DFT results

* ZrCu2Ga [Fm-3m], -0.75% uniaxial strain along [111]: DFT (r2SCAN) (remark: without LO-TO splitting) maximum zone-center phonon frequency (no LO-TO splitting) 217 1/cm